- MgLa3Ru (Pm-3m): r²SCAN+rVV10 V/N 33 A^3/atom
- Ba2PbSe4 (I4/mmm, tetragonal): r²SCAN V/N 34 A^3/atom
- Ti12Cu3Ni (I4/mmm): r²SCAN V/N 16 A^3/atom
- Ag2CdGeSe3Te (Cm), -0.5% uniaxial strain along [100]: SOGGA V/N 27 A^3/atom